{"formula": "rhombohedral In5As2Sb3", "sg": "R-3m", "case": "(11-20) face, film thickness 8.2 Å", "xc": "HISS", "calculated band gap [eV]": 0.00, "experimental value": "bulk InAs0.4Sb0.6 (alloy, F-43m): optical gap = 0.1 eV (298 K, approximate composition of gap minimum; may be raised by Moss-Burstein shift, optical absorption)"}
{"formula": "trigonal MgAcReO6", "sg": "P312", "case": "(11-20) face, film thickness 5.2 Å", "xc": "HSEsol", "remark": "doubtful: it includes the strain energy of another functional's geometry", "surface energy γ [J/m2]": 0.76}
{"formula": "trigonal Nb2Se3", "sg": "P3m1", "case": "sheet, 1L", "xc": "HSE06+D3(BJ)", "remark": "doubtful", "E_vac − EF [eV]": 5.31}
{"formula": "tetragonal Mo2VO6", "sg": "P42/mnm", "case": "neutral v(O) defect (site 1 of 2), 36-atom simulation cell", "xc": "r2SCAN meta-GGA", "avg. 1NN radial relaxation around the defect (+ outward, − inward) [Å]": -0.095, "largest displacement magnitude among host-lattice atoms [Å]": 0.140}